Simulation summary

According to transition-state theory on rev-vdW-DF2//r2SCAN+rVV10, the reaction SiMe3(NHSiMe3) → hmds* + H* (by N-H scission, opening one of the surface's Si-O bonds; SiMe3(NHSiMe3) = hexamethyldisilazane) on methylated a-SiO<sub>2</sub> representing SiOCH, with surface densities of 2.8 nm⁻² for Si-CH<sub>3</sub> and 1.4 nm⁻² for OH (1.45 nm² cell, gas at 10 Pa) (remark: this method missed its lab check on sticking probabilities; a higher saddle may lie on the way; one patch of a glass that a learned potential made; the product can fall back, so it assumes a further step that takes 1 s; the saddle may be that of another motion; the slab may have a lower form; with estimated vibrations) has a log10 of the site-normalized net reaction rate in s⁻¹ at 150 °C, with competing channels neglected of -29.6, a log10 of the site-normalized net reaction rate in s⁻¹ at 250 °C, with competing channels neglected of -27.1, a log10 of the site-normalized net reaction rate in s⁻¹ at 350 °C, with competing channels neglected of -25.3 and a log10 of the site-normalized net reaction rate in s⁻¹ at 450 °C, with competing channels neglected of -24.1.